| Crystal | Space group | Case | Theory | Remark | Result |
|---|---|---|---|---|---|
| monoclinic ZrO2 | P2_1/c | aluminum–tantalum defect pair (Al_Zr–Ta_Zr), charge -1, spin 1/2, about C1 symmetry, nucleus: Zr with 7 O at 2.06 to 2.34 Å, 3.24 Å from the atom with the most spin | DD-PBE0 on HSE06 geometries | hardly checked against measurements for such a metal; the isotropic part is numerically unsure by about 3 MHz; the isotropic part lacks core polarization | ⁹¹Zr Fermi contact term A_iso 16.8 MHz |
| aqueous cleavage of the Si-Ge bond of Si(OH)-Ge at a corner of a ten-atom cage cut from silicon and capped with H, as on a (111) face, with Si elsewhere (a cluster model of SiGe) by water | - | 3 further explicit waters, in pure water, direct path with no adduct | PBE0-D3(BJ)/SMD//B3LYP-D4 | this method missed its lab check; ωB97M-V's barriers for Ge and SiGe are far above those from measured etch rates | ΔG‡ at 25 °C (maximum rise in G from the reactants or any prior minimum) 77.0 kJ mol⁻¹; lg(k/s⁻¹) per bond from Eyring theory in pure H2O at 25 °C -0.7 |
| post-reaction complex of the gas-phase protolysis WBr4F + HF → WBr3F2 + HBr | - | doublet | PW6B95-D3(BJ)//ωB97X-D3(BJ) | not checked against measurements; strong spin-orbit coupling is left out | enthalpy change from the free reactants at 298 K -44.1 kJ mol⁻¹ |
| amorphous oxide of In and Zn in the atomic ratio 1:2 | - | O atom (neighbours In at 2.13 Å (which has 6 O), In at 2.17 Å (5 O), In at 2.27 Å (6 O), In at 2.27 Å (6 O)), defect-free, quenched sample 3, 1 eV broadening, energy scale calibrated to ZnO's measured peak | r²SCAN with a full core hole | not checked against measurements; a learned potential made the glass | peak absorption cross section at the oxygen K edge (1st peak out of 3) 1.10 Mb; O K-edge XAS intensity at the top of peak 2 of 3 (as a cross section) 1.05 Mb; absolute height of the 3rd of 3 oxygen K-edge absorption peaks 0.36 Mb |
| SiC (polytype 3C, space group F-43m, dopant Be, C-site dopant occupancy 3.12%, concentration 1.5×10²¹ cm⁻³) | - | periodic array of neutral dopants, at the undoped r2SCAN lattice, site symmetry -42m, no spin-orbit coupling | r2SCAN meta-GGA | not checked against measurements; another form is close in energy, and other methods may prefer it; the valence band edge is ill-defined | energy of the lowest majority-spin VBM-derived level relative to the undoped VBM -0.314 eV; spectral weight of the lowest majority-spin VBM-derived level 61 %; energy of the second-lowest majority-spin VBM-derived level relative to the undoped VBM 0.743 eV; spectral weight of the next-to-lowest majority-spin level formed by the splitting of the top of the valence band 25 %; change in energy on doping of the third-lowest level split from the valence band edge, majority spin 0.787 eV; majority-spin spectral weight of the third-lowest split valence-band-edge level 12 % |
| hydrogenated amorphous carbon (a-C:H) with 36% H (modelled as C96H54) | - | reaction C=C + NH3 → C(NH2)-CH of one molecule with one C=C bond, at one 1.36 Å bond picked for a low transition state, with the attacked C bonded to 3 C, and the double bond's other C to 3 C at angles of 117° and 124° to the bond | r²SCAN+rVV10 | this method missed its lab check on reaction energies; the glass is a bond-switching model | Gibbs free energy of reaction at 25 °C with each gas at 1 bar 0.33 eV; Gibbs free energy of reaction at 400 °C with each gas at 1 bar 1.03 eV; Gibbs free energy of reaction at 900 °C with each gas at 1 bar 1.93 eV |
| bare non-crystalline Al2O3 | - | surface Al atom (bonded to 5 O; 2.5 Å below the adsorbate-free surface's top heavy atom) beside reacted ZnEt2 (split into C2H5Zn (on O) and C2H5 (on Al)), coverage 0.90 per nm² | r²SCAN ΔSCF on r²SCAN+rVV10 geometries | its lab check passed, but had no case like this; one small patch, and a learned potential made the glass; its calibration, in a metal, may not carry over; other products may be lower | Al 2p3/2 binding energy (referenced to the vacuum level of the adsorbate-free surface, calibrated to one measured line) 80.52 eV |
| hexagonal Ti2AlC | P6_3/mmc | MAX-phase structure, in shear on (0001) along [1-100], other stresses relaxed | DFT (PBEsol) | the same calculation in r2SCAN missed its lab check | theoretical strength in shear τth (first local maximum of the Cauchy stress) 9.34 GPa |